DFT results

Formula & Symmetry & Case & Method & Result \\
\hline
tetragonal Cu9In2Ge & No. 139 & I4/mmm atomic arrangement with 67% mixed pairs & DFT (PBEsol) & max. Γ phonon freq. (computed cell) 243.3 1/cm \\
tetragonal NaLuRhSb & No. 111 & - & PET-MAD-S 1.6 (machine-learned potential) & max. Γ phonon freq. (computed cell) 282.1 1/cm; total energy with respect to the F-43m-ordered phase 85.34 meV atom⁻¹ \\